Formula, Symmetry, Case, Theory, Remark, IP [eV]
ReRb2Cl6, "Fm-3m, No. 225", "(111) face, 23.0 Å thick", DFT-r2SCAN, not the ground state, 5.79
VPbAsO6, "P312, No. 149", "(11-20) face, 5.0 Å thick", DFT-PBEsol, -, 7.76